First-principles data

zincblende gallium arsenide (F$\bar{4}$3m, No. 216), C substitutional on Ga (C$_{\mathrm{Ga}}$), 1 × 10²⁰ cm⁻³ neutral defects, each with 1 unpaired spin by r2SCAN + T-matrix and Boltzmann transport (remark: this method missed its lab check; leaves out scattering by the defect's spin or reorientation; the change in the bonds probably reaches beyond the atoms calculated) => mean phonon-defect scattering rate (0.5 THz) 0.062 ns⁻¹, mean phonon-defect scattering rate (1 THz) 1.2 ns⁻¹, mean phonon-defect scattering rate (1.5 THz) 8.8 ns⁻¹, mean phonon-defect scattering rate (2 THz) 33 ns⁻¹, mean phonon-defect scattering rate (3 THz) 64 ns⁻¹, mean phonon-defect scattering rate (4 THz) 27 ns⁻¹
gaseous Mo(PF3)2⁻, anion of: bis(trifluorophosphine)molybdenum by ωB97M-V//ωB97X-D3(BJ) => ground-state spin multiplicity 2
one Re atom on substrate-free graphene with a V$_{6}$ hole (one C6 ring removed) and one F attached to each of its 6 rim atoms by rev-vdW-DF2 on r2SCAN+rVV10 geometries (remark: the same calculation in r2SCAN+rVV10 missed its lab check; a second code binds it more weakly) => energy relative to the free atom (at the transition state for passing through) 0.44 eV
orthorhombic LuRhGe (Pnma, No. 62), r2SCAN-relaxed structure, b < a < c by r2SCAN+SOC + Boltzmann transport with a constant mean free path (remark: the same calculation in r2SCAN missed its lab check) => ordinary weak-field Hall coefficient at 295 K (negative if electron-like) (field along a) 3.46 ×10⁻¹⁰ m³/C, ordinary weak-field Hall coefficient at 295 K (negative if electron-like) (field along b) 2.53 ×10⁻¹⁰ m³/C, ordinary weak-field Hall coefficient at 295 K (negative if electron-like) (field along c) -5.40 ×10⁻¹⁰ m³/C, ordinary weak-field Hall coefficient at 295 K (negative if electron-like) (averaged over directions) 0.197 ×10⁻¹⁰ m³/C
gaseous Zr(SiCl3)Cl3, name: trichloro(trichlorosilyl)zirconium by binary-encounter-Bethe (BEB) theory on Hartree-Fock orbitals with an ωB97M-V threshold (remark: not checked against measurements; Hartree-Fock's electronic state may differ from DFT's) => total electron-impact ionization cross section at 10 eV 0.0328 Å², total electron-impact ionization cross section at 12 eV 0.365 Å², total electron-impact ionization cross section at 15 eV 2.12 Å², total electron-impact ionization cross section at 20 eV 8.15 Å², total electron-impact ionization cross section at 30 eV 16.1 Å², total electron-impact ionization cross section at 50 eV 22.4 Å²
tetragonal KNbO$_{3}$(001) film (space group P4mm) between two short-circuited RuO$_{2}$-terminated SrRuO$_{3}$(001) electrodes, KO-terminated film of 17 cation planes, cubic perovskite SrRuO$_{3}$ electrodes coherently strained to the film, sharp interfaces, monodomain by spin-polarized r2SCAN+rVV10 on geometries relaxed without spin (remark: the same calculation in HSE06 missed its lab check; sensitive to spin) => electron barrier (interface that the polarization points away from) 1.08 eV, electron barrier (interface that the polarization points toward) 0.24 eV, hole barrier (interface that the polarization points away from) 0.90 eV, hole barrier (interface that the polarization points toward) 1.73 eV
InGaZnO$_{4}$ in the amorphous phase, O atom (bonded to 2 In and 1 Ga; 2.72 Å from the defect) at interstitial H (charge -1; as a hydroxyl; nearest metals Ga at 2.5 Å, Ga at 2.5 Å, Ga at 2.8 Å, Ga at 2.9 Å and In at 3.0 Å) by DFT-r2SCAN (remark: such values missed their lab check; a learned potential made the glass; metals trap two of the electrons, and in HSE06 such forms are almost never as stable as charge +1; includes a lasting rearrangement of the glass) => quadrupole coupling C_Q of ¹⁷O 5.75 MHz, field-gradient asymmetry η 0.13
interstitial H in a non-crystalline In-Ga-Zn mixed oxide (In:Ga:Zn = 1:2:1 by moles of metal), 171-atom model no. 8 by r2SCAN + transition-state theory (remark: a learned potential made the glass; the activation energy is too high, to judge by measurements) => log10 of the defect's diffusivity in cm²/s (at 100 °C, Fermi level at the conduction band minimum, with trapping at charge -1) -22.4, log10 of the defect's diffusivity in cm²/s (at 200 °C, Fermi level at the conduction band minimum, with trapping at charge -1) -17.9, log10 of the defect's diffusivity in cm²/s (at 300 °C, Fermi level at the conduction band minimum, with trapping at charge -1) -14.9, log10 of the defect's diffusivity in cm²/s (at 400 °C, Fermi level at the conduction band minimum, with trapping at charge -1) -12.8
amorphous Si$_{3}$N$_{4}$, surface groups: 4.3 NH$_{2}$/nm² + 4.3 NH/nm², inhibitor layer of benzoic acid (bound by PhCOOH + NH2* → C7H5O2* + NH3), 1.16 nm² supercell by rev-vdW-DF2//r2SCAN+rVV10 (remark: r2SCAN+rVV10 missed its lab check on layers' densities and losses; one patch of a glass that a learned potential made; the slab has a lower form) => reaction energy per added molecule (from 0 to 0.9 per nm²) -0.85 eV, reaction energy per added molecule (from 0.9 to 1.7 per nm²) -0.72 eV, reaction energy per added molecule (from 1.7 to 2.6 per nm²) -0.72 eV, reaction energy per added molecule (from 2.6 to 3.4 per nm²) -0.75 eV, reaction energy per added molecule (from 3.4 to 4.3 per nm²) -0.48 eV
amorphous Al$_{2}$O$_{3}$ with 7.2 F atoms/nm², Ta atom (bonded to 5 Cl, and to O of the surface) of intact adsorbed TaCl5, at a coverage of 0.90/nm² by r2SCAN on r2SCAN+rVV10 geometries (remark: one small patch, and a learned potential made the glass; the surface is metastable, as it has a lower form; a bond of the surface opens) => Bader charge of Ta (ground state) 2.59 e, Bader charge of Ta (with the core hole, counting its charge) 2.35 e, adsorbate's gain of Bader electrons with the core hole (which overstates the charge transfer) 0.31
the reaction Si(CH3)2(N(C(CH3)(NCH3))(CH3))* → Me-amd* + Si(CH3)2* on Ir(111), Me-amd: N,N'-dimethylacetamidinate by RPBE//rev-vdW-DF2 => activation barrier from the adsorbed reactant 0.31 eV
bare Si0.5Ge0.5(100), with buckled dimers (p(2×2)), BCl3 adsorbed, 1.22 nm² cell by transition-state theory on rev-vdW-DF2//r2SCAN+rVV10 (remark: not checked against measurements; one random arrangement of the alloy) => Arrhenius activation energy of molecular desorption (250 °C) 0.28 eV, log10 of the rate constant of molecular desorption in s⁻¹ (150 °C) 12.0, log10 of the rate constant of molecular desorption in s⁻¹ (250 °C) 12.7, log10 of the rate constant of molecular desorption in s⁻¹ (350 °C) 13.1
ferroelectric o-phase (Pca21) Hf$_{0.5}$Zr$_{0.5}$O$_{2}$ (001) layer between two grounded W (110) contacts, 8 cation planes thick, ordered alloy, at +2% biaxial strain, bcc W strained to fit the film, abrupt single-domain model, polarization counted from cubic fluorite, at the interface that the polarization points toward by r2SCAN+rVV10 (remark: not checked against measurements) => areal density of contacts from the film's Hf to the electrode's W 13.3 per nm², shortest length of contacts from the film's Hf to the electrode's W 2.85 Å, mean length of contacts from the film's Hf to the electrode's W 3.25 Å
gaseous GaHFCl⁺, doublet, cation of: chlorofluorohydridogallium by ωB97X-D3(BJ) => Hirshfeld spin population on the F atom 0.02, Hirshfeld spin population on the Cl atom 0.97
amorphous Ga-Zn oxide (Ga:Zn = 5:1), Ga atom (bonded to 5 O; 3.66 Å from the defect) at interstitial H (charge -1; as a hydroxyl; nearest metals Ga at 2.4 Å, Ga at 2.6 Å, Ga at 2.6 Å, Ga at 2.8 Å and Zn at 2.8 Å) by DFT-r2SCAN (remark: such values missed their lab check; a learned potential made the glass; it may ionize in a larger cell; metals trap two of the electrons, and in HSE06 such forms are almost never as stable as charge +1; includes a lasting rearrangement of the glass) => quadrupole coupling C_Q of ⁷¹Ga 18.3 MHz, field-gradient asymmetry η 0.35
gaseous SiI3N(C(CH3)(NCH3))(CH3), 10 Pa in 100 Pa N$_{2}$ by unimolecular rate theory on CCSD(T)//PBE0-D3(BJ) (remark: the same calculation in ωB97M-V missed its lab check on main-group rates; faster routes may be missing) => log10 of an upper bound on the total one-step unimolecular decomposition rate in s⁻¹ (100 °C) -20.4, log10 of an upper bound on the total one-step unimolecular decomposition rate in s⁻¹ (200 °C) -12.4, log10 of an upper bound on the total one-step unimolecular decomposition rate in s⁻¹ (300 °C) -7.2, log10 of an upper bound on the total one-step unimolecular decomposition rate in s⁻¹ (400 °C) -3.5, temperature at which an upper bound on the total one-step unimolecular decomposition rate reaches 0.01 s⁻¹ 450 °C
amorphous phase of ZrAl, melt-quenched, frozen ions by LDA + Kubo-Greenwood on PBEsol geometries (remark: the same calculation in r2SCAN missed its lab check on glasses; a learned potential made the glass) => residual resistivity 179 μΩ cm
sandwich of non-crystalline Al$_{2}$O$_{3}$ between TaN(001) slabs (oxygen content raised by 4.8 atoms per nm²), O atom (bonded to 1 Al at 1.73 Å and 1 Ta at 1.85 Å with an angle of 129°; 1.9 Å into the amorphous Al2O3 from the electrode's outer plane) in a stack by LAK ΔSCF on r2SCAN geometries (remark: atoms' shifts narrowly missed their lab check; one small model of the interface; the stack has a lower, rebuilt form; the oxide's binding energies are probably too high) => core-level O 1s binding energy (from the Fermi level, calibrated to one measured line) 530.57 eV
bare RuAl(110), Cl atom (bonded to 2 Al and 2 Ru of the surface) of reacted PCl3 (split into P (on Al and Ru) and 3 × Cl (on Al and Ru)), coverage 1.00 per nm² by r2SCAN ΔSCF on r2SCAN+rVV10 geometries (remark: its lab check passed, but had no case like this; other products may be lower) => core-level Cl 2p3/2 binding energy (from the Fermi level, calibrated to one measured line) 198.95 eV
dimerized Ge(100)-(2×1) slab with one Ge–OH and one Ge–H bond per dimer (all Ge–OH on the same side of the row), band of the bend of GeH bonded to three Ge (6 modes per cell) at the reacting site before the step O-H* + HfCl4 → O-HfCl3* + HCl, cell area 1.3 nm² by DFT-PBEsol (remark: not checked against measurements) => infrared intensity (per cell, field normal to the surface) 1.5 km/mol
the gas-phase ligand exchange AlH(CH3)2 + AlI3 → AlH(CH3)I + Al(CH3)I2 by collision theory for hard spheres 5 Å across (remark: not checked against measurements; no saddle was found, and the real rate may be far lower) => log10 of an upper bound on the rate constant in cm³ molecule⁻¹ s⁻¹ (100 °C, high-pressure limit) -9.5, log10 of an upper bound on the rate constant in cm³ molecule⁻¹ s⁻¹ (200 °C, high-pressure limit) -9.5, log10 of an upper bound on the rate constant in cm³ molecule⁻¹ s⁻¹ (300 °C, high-pressure limit) -9.4, log10 of an upper bound on the rate constant in cm³ molecule⁻¹ s⁻¹ (400 °C, high-pressure limit) -9.4
Br⁻ formation from gaseous SiBrI$_{3}$ by electron-induced ion-pair dissociation, leaving SiI$_{3}$⁺ by PBE0-D3(BJ)//ωB97X-D3(BJ) (remark: not checked against measurements) => thermochemical threshold energy at 0 K 7.53 eV
an O vacancy in amorphous In-Ga-Zn oxide (In:Ga:Zn = 3:1:2), 168-atom sample no. 6, Fermi level at the conduction band minimum, against ½O2 by DFT-HSE06 (remark: a learned potential made the glass; not checked against measurements) => formation energy at the most stable site (charge +2) 1.64 eV
the gas-phase ion-pair formation e⁻ + InCl2(NH3) → InCl2⁻ + NH3⁺ + e⁻ by r2SCAN-D4//ωB97X-D3(BJ) (remark: not checked against measurements) => thermochemical threshold energy at 0 K 7.65 eV
amorphous In-Ga-Zn oxide (In:Ga:Zn = 1:1:4), In atom (with a share of the trapped electrons; neighbours O at 2.12, 2.16, 2.29 and 2.36 Å; nearest metal Zn at 2.80 Å; 4.91 Å from the defect) at an O vacancy holding one H (charge -1; as H on metal; the missing O was bonded to 4 Zn; nearest metals Zn at 1.9 Å, Zn at 2.1 Å, Zn at 2.1 Å, Zn at 2.8 Å and Zn at 3.0 Å) by LAK ΔSCF on r2SCAN geometries (remark: not checked against measurements; a learned potential made the glass; it may ionize in a larger cell; metals trap two of the electrons, and in HSE06 such forms are almost never as stable as charge +1; without the cell's charged background, about 0.2 eV higher per unit of positive charge) => core-level In 3d binding-energy shift (relative to its element's mean in the defect-free film) -0.68 eV
gas-phase dissociative electron attachment e⁻ + IrCp(CO)(PMe3) → Ir(CO)(PMe3) + Cp⁻ by PBE0-D3(BJ)//ωB97X-D3(BJ) (remark: not checked against measurements) => thermochemical threshold energy at 0 K 2.25 eV
RuO$_{3}$ on Ru(10$\bar{1}$1) by r2SCAN+rVV10//rev-vdW-DF2 (remark: the same calculation in rev-vdW-DF2 missed its lab check) => adsorption energy (negative if bound) -6.41 eV, formation energy (against Ru(s), H2O(g) and H2(g)) 0.30 eV
4-layer stack of GaSe in AbbA BccB CaaC AbbA stacking, stacking sequence read from the bottom up, capital letters denote anions by HSE06 on r2SCAN+rVV10 geometries (remark: not checked against measurements) => valence band maximum relative to the vacuum above (at 0.08 of the way from Γ to M) -5.746 eV, share of the valence band maximum on layer 1 from the bottom 13 %, share of the valence band maximum on layer 2 from the bottom 35 %, share of the valence band maximum on layer 3 from the bottom 38 %, share of the valence band maximum on layer 4 from the bottom 15 %, conduction band minimum relative to the vacuum above (at Γ) -3.627 eV
bare Co(0001), HfCl4 adsorbed on a full inhibitor layer of acetic acid (bound by AcOH → C2H3O2* + ½ H2; 6.8 per nm²), 1.47 nm² cell, gas at 10 Pa by transition-state theory on r2SCAN+rVV10 (remark: not checked against measurements; with estimated vibrations) => log10 of the equilibrium fractional coverage by the intact molecule, ignoring reactions (250 °C) -10.0
reaction Co(EtCp)2(g) + 2 SiH3CH3(g) → CoSi2(s) + 2 cyclo[C(CHCH3)CHCHCHCH](g) + C2H4(g) + 5 H2(g) by rev-vdW-DF2 (remark: this method missed its lab check, putting depositions too far uphill) => electronic reaction energy 2.09 eV, reaction free energy with each gas at 1 bar (200 °C) -1.44 eV, reaction free energy with each gas at 1 bar (300 °C) -2.06 eV, reaction free energy with each gas at 1 bar (400 °C) -2.68 eV
gaseous Ti(CF3)(OMe)3, name: trimethoxo(trifluoromethyl)titanium by ωB97X-D3(BJ) => Hirshfeld charge on the Ti atom 0.60 e, Hirshfeld charge on the trifluoromethyl ligand -0.25 e, Hirshfeld charge on each methoxo ligand -0.12 e
C$_{2}$H$_{2}$/MoSi$_{2}$(112) adsorption system (tetragonal phase, Si-terminated, 7.3 Si/nm² preadsorbed), surface cell area 1.24 nm² by RPBE//rev-vdW-DF2 (remark: the same calculation in rev-vdW-DF2 missed its lab check on clean surfaces; the surface itself rearranges; the layer rearranges into a lower form than its reference; the search may have missed a lower arrangement of the layer) => adsorption energy (negative if bound) -1.98 eV, change in adsorption energy from the clean surface (positive if weaker) -0.33 eV